SnS2 (P21/c, no. 14), (100) in-plane biaxial strain of -1% | rev-vdW-DF2 | energy relative to the unstrained cell 0.853 meV/atom | mean in-plane stress, positive in tension -0.407 GPa